(101)-oriented α-cristobalite SiO2 with surface concentrations of 2.4 × 10¹⁴ OSi(CH3)3/cm² and 2.4 × 10¹⁴ OH/cm², C atom (in a molecule with no bond to the surface; bonded to H, C and N; one of 2 alike) of intact adsorbed 1,3-dimethylimidazol-2-ylidene, coverage 0.61 per nm² by r²SCAN on r²SCAN+rVV10 geometries (remark: one of several forms of this termination) -> Bader charge of C (ground state) 0.31 e, Bader charge of C (with the core hole, counting its charge) -0.78 e, adsorbate's gain of Bader electrons with the core hole (which overstates the charge transfer) 0.11
bare hexagonal La2O3(0001), C atom (bonded to 3 H and N; one of 8 alike) of intact adsorbed Hf(NMe2)4, coverage 0.83 per nm² by r²SCAN on r²SCAN+rVV10 geometries -> Bader charge of C (ground state) 0.36 e, range of the initial-state C 1s shifts over the like atoms (highest less lowest) 0.66 eV